Computed values

- amorphous In-Zn oxide (In:Zn = 1:2), H atom (of a hydroxyl; nearest O at 0.987 and 1.78 Å; its O has Zn at 2.00 Å (which has 5 O), In at 2.15 Å (5 O)) at an O vacancy holding two H (charge +2; as one H on metal and a hydroxyl; the missing O was bonded to 2 In and 1 Zn; nearest metals Zn at 1.9 Å, In at 2.0 Å, In at 2.0 Å, In at 3.2 Å and Zn at 3.9 Å): HSE06 on r²SCAN geometries (remark: such values missed their lab check, which had only other elements; a learned potential made the glass) C_Q(²H) 0.227 MHz, asymmetry parameter η of the electric field gradient tensor 0.01
- Rh(acac)(CO)$_2$* → Rh(acac)(CO)* + CO* step on rhodium (211) bearing 5.6 Al per nm², 1.78 nm² cell, acac: acetylacetonate: harmonic transition-state theory on RPBE//rev-vdW-DF2 (remark: it may split as it lands; may be too fast, as any rise to the separated fragments isn't counted) log10 of the forward rate constant in s⁻¹ at 200 °C 8.7, log10 of the forward rate constant in s⁻¹ at 300 °C 9.4, log10 of the forward rate constant in s⁻¹ at 400 °C 9.9
- pristine RuAl(110), surface Ru atom (bonded to 6 Al and 4 Ru, and to 2 C of the adsorbate; 0.2 Å above the adsorbate-free surface's top heavy atom; one of 2 alike) beside intact adsorbed RuCp2, adsorption density 1.00 nm⁻²: r²SCAN+rVV10 (remark: partly dissociated, with a bond stretched by over 18%; at best metastable, as a reacted form is lower) shortest Ru–Al bond length 2.54 Å, max. Ru-Al bond distance 2.72 Å, smallest bonded Ru–Ru distance 2.93 Å, d$_{max}$(Ru–Ru) 3.16 Å, shortest Ru–C_ads bond distance 2.16 Å, d$_{max}$(Ru–C_ads) 2.29 Å
- AlN(10-10), with one OH on each top Al and one H on each top N, band of the bend of OH bonded to Al (the lower in wavenumber of 2 such; one mode per cell) at the reacting site after the step O-H* + MoO2Cl2 → O-MoO2Cl* + HCl, 0.9 nm² cell: r²SCAN+rVV10 (remark: not checked against measurements; the product may have lower forms) out-of-plane IR intensity per cell 10 km/mol
- monoclinic zirconium(IV) oxide, nearest-neighbor $\mathrm{H_{i}}$–$\mathrm{Sc_{Zr}}$ pair, charge +1, spin 1/2, about C1 symmetry, nucleus: Sc with 7 O at 2.11 to 2.27 Å and 1 H at 2.28 Å, part of the defect, 2.27 Å from the atom with the most spin: DD-PBE0 on HSE06 geometries (remark: transition-metal guests' couplings missed their lab check; a lower, rearranged state exists) isotropic ⁴⁵Sc hyperfine coupling constant A$_{iso}$ -9.95 MHz, b(⁴⁵Sc) (where A$_∥$ = a + 2b) -0.29 MHz
- ZrC (zirconium(IV) carbide) in Fm$\bar{3}$m, no. 225, vacancy-mediated migration of potassium, Zr sublattice, paired with V_Zr, rich limits at the elemental references or the onset of spontaneous vacancy formation, other compounds not considered: PBEsol on r²SCAN geometries (remark: the same calculation in r2SCAN missed its lab check; a lower path may be missing; diffusion in real samples may be far faster) Zr-rich activation energy for diffusion via equilibrium vacancies 7.94 eV, C-rich activation energy for diffusion via equilibrium vacancies 6.97 eV
- Si–Ge bond cleavage in Si(OH)$_3$-Ge(GeH$_3$)$_3$ (a cluster model of SiGe) by HF in aqueous solution, 3 extra explicit H2O, [etchant] = 1 M, associative pathway: ωB97M-V/SMD//B3LYP-D4 (remark: this method missed its lab check; the change with temperature is unreliable; ωB97M-V's barriers for Ge and SiGe are far above those from measured etch rates) Gibbs energy of activation at 80 °C taken as the largest increase from the reactants or any preceding minimum 59.7 kJ/mol, decadic logarithm of the Eyring–Polanyi rate per bond in s⁻¹ at 80 °C with etchant at 1 mol dm⁻³ 4.0
- the reaction CH3C(CH3)NCCH2* → CH3CCH3* + CH2CN* on Ni/Si-terminated NiSi(010) (axes b < a < c): harmonic transition-state theory on r²SCAN+rVV10//rev-vdW-DF2 (remark: the same calculation in rev-vdW-DF2 missed its lab check on barriers) log10 of the forward rate constant in s⁻¹ at 200 °C 0.7, log10 of the forward rate constant in s⁻¹ at 300 °C 3.0, log10 of the forward rate constant in s⁻¹ at 400 °C 4.6, common logarithm of the rate constant of the back reaction in s⁻¹ per site, at 300 °C and unit coverages 0.0